Calculated properties

r²SCAN gives tetragonal Ga3La2SiZn4 (P-4m2) an interband ε2 (0.5 eV) of 94, an interband ε2 (0.75 eV) of 57, an interband ε2 (1 eV) of 32, an interband ε2 (1.25 eV) of 27, an interband ε2 (1.5 eV) of 25 and an interband ε2 (2 eV) of 28.